Ta2NbN3 (space group P-62c), neutral N interstitial, 36-atom cell, from the pure elements
functional: DFT (PBEsol)
E_form: 0.8 eV

MgAl3B8 (space group No. 47), neutral aluminum vacancy defect (Vac_Al) (site 2 of 2), simulation box of 48 atoms
functional: DFT-LDA
density of electronic states g(E) within roughly 0.4 eV on either side of the Fermi level: 0.112 states/eV per atom

NiAl5 (space group P2/m), (001) surface, 12.9 Å film
functional: r2SCAN+rVV10
computed electronic band gap: 0.0 eV

YCl3 (space group No. 12), 2D sheet, 2-layer stack
functional: LDA (VWN)
remark: doubtful
directionally averaged hole effective mass (harmonic mean): 4.385 m0

ordered Al0.5Ga1.5O3 (space group No. 6)
functional: PW91
remark: doubtful: it includes the strain energy of another functional's geometry
formation energy referenced to the R3m phases of Al2O3 and Ga2O3: 40.80 meV/atom

FeCoNi (space group I4mm), (100) surface, 4.9 Å film
functional: PET-OMat-S (machine-learned potential)
surface energy γ: 2.4 J m-2

ordered Sn0.25Si0.75 (space group No. 1), aluminum at the silicon position (Al_Si) (site 9 of 9), 1 out of 18
functional: r2SCAN meta-GGA
density of electronic states g(E) within roughly 0.4 eV on either side of the Fermi level: 0.118 states/eV per atom

IrNiSi2 (space group Pmn21), (100) surface, 5.2 Å film
functional: DFT-LDA
remark: doubtful: it includes the strain energy of another functional's geometry
surface energy γ: 2.4 J m-2

ordered NiGa0.5Al0.5 (space group No. 225)
functional: r2SCAN meta-GGA
a-axis length: 5.735 Å

beta-tin Si (space group I41/amd), Ga substituting for Si, 1 in 32
functional: DFT (PBE)
density of electronic states g(E) within roughly 0.4 eV on either side of the Fermi level: 0.368 states/eV per atom

InGaAlBSb4 (space group No. 8), (010) slab, thickness t = 6.4 Å
functional: r2SCAN meta-GGA
E_vac − E_CBM: 4.9 eV

face-centered tetragonal In, (101) slab, thickness t = 12.9 Å
functional: MS2
work function Φ: 3.8 eV
experiment: In (I4/mmm): work function = 4.1 eV

Ga2CS (space group R3m), (11-20) surface, 7.0 Å film
functional: PET-MAD-S 1.6 (machine-learned potential)
surface energy γ: 1.1 J m-2

ordered Zr0.5Ti0.5O2 (space group No. 4), (001) slab, thickness t = 10.1 Å
functional: DFT (PBEsol)
E_vac − E_CBM: 1.7 eV

ordered Sn0.25Ge1.75C (space group No. 8), gallium at the carbon position (Ga_C) (site 2 of 4), dopant: Ga, 12.5%
functional: DFT (PBEsol)
density of electronic states g(E) within roughly 0.4 eV on either side of the Fermi level: 0.135 states/eV per atom

Cu3Se2 (space group P-421m)
functional: WC
density of electronic states g(E) within roughly 0.4 eV on either side of the Fermi level: 0.565 states/eV per atom

hexagonal ZnTe (space group No. 186), (11-20) slab, thickness t = 10.7 Å
functional: DFT (PBEsol)
surface energy γ: 0.3 J m-2
experiment: ZnTe (F-43m): surface energy = 0.56 J/m² ((110) face, fracture energy, fracture experiments)

InGaAlP3 (space group Imm2), (010) surface, 8.0 Å film
functional: HSE06@PBE
computed electronic band gap: 2.0 eV

CsAgBr2 (space group No. 11), sulfur at the bromine position (S_Br) (4-fold site), 1 out of 16
functional: DFT (PBEsol)
total spin magnetic moment of the cell: 0.956 μB
max. atomic spin moment ms: 0.143 μB

Ge4SOSeTe (space group No. 6)
functional: MS2
electron effective mass: 0.39 m0

Hf2Ta3NbN6 (space group No. 187), neutral niobium-on-hafnium antisite defect (Nb_Hf), supercell size: 48 atoms, reference: pure elements
functional: PET-OMat-S (machine-learned potential)
E_form: 1.3 eV

HfO2 (space group No. 18), nitrogen at the oxygen position (N_O) (site 3 of 3), dopant: N, 12.5%
functional: DFT (PBEsol)
total spin magnetic moment of the cell: 1 μB
max. atomic spin moment ms: 0.513 μB

FeSe (space group No. 194), (11-20) slab, thickness t = 7.4 Å
functional: DFT (PBEsol)
remark: doubtful
total magnetic moment per atom: 0.5 μB/atom

wurtzite GaN, neutral gallium vacancy defect (Vac_Ga), simulation box of 36 atoms
functional: DFT (PBEsol)
remark: doubtful: the moment doesn't fit the electron count, so bands are partly filled on this k-mesh
total spin magnetic moment of the cell: 1.404 μB
max. atomic spin moment ms: 0.456 μB

BN, carbon at the nitrogen position (C_N) in a sheet, dopant: C, 6.25%
functional: DFT (PBE)
E_vac − E_CBM: 4.9 eV

Na3BSe2S (space group No. 9)
functional: LDA+SOC
directionally averaged hole effective mass (harmonic mean): 1.717 m0

rutile GeO2 (space group No. 136), neutral germanium vacancy defect (Vac_Ge), biaxial ε∥ = -0.5% on (001), 24 atoms/cell
functional: DFT (PBEsol)
mean outward displacement of first-shell atoms from the defect site: 0.071 Å
displacement d_max of the most displaced host atom: 0.093 Å

LiBeP (space group No. 129), (100) slab, thickness t = 3.6 Å
functional: PBE+D3(BJ)
remark: doubtful: it includes the strain energy of another functional's geometry
surface energy γ: 1.0 J m-2

Mg3P2 (space group No. 164), (11-20) slab, thickness t = 8.3 Å
functional: MACE-MPA-0 (machine-learned potential)
surface energy γ: 0.8 J m-2

In2AlSb3 (space group No. 156), (11-20) slab, thickness t = 9.1 Å
functional: HSE06@PBE
E_vac − E_CBM: 3.7 eV

Ga3AsSb2 (space group I-4m2), (100) surface, 8.4 Å film
functional: DFT (PBEsol)
surface energy γ: 0.6 J m-2

Ta3Nb2VN6 (space group No. 150)
functional: DFT (PBEsol)
mean atomic volume: 11 Å³ per atom